{"compound": "antiparallel bilayer of MoGe2N4 in AbBcBbA CbBaBbC stacking", "system": "bottom-up stacking notation, uppercase anions", "method": "optB86b-vdW", "remark": "not checked against measurements", "energy relative to AbBcBbA BaAcAaB stacking [meV per unit cell]": 39.75, "interlayer gap Δz between the interfacial atomic planes [Å]": 2.983, "rigid-layer shear mode frequency [cm-1]": 10.0, "LB mode frequency (rigid-layer approximation) [cm-1]": 25.4}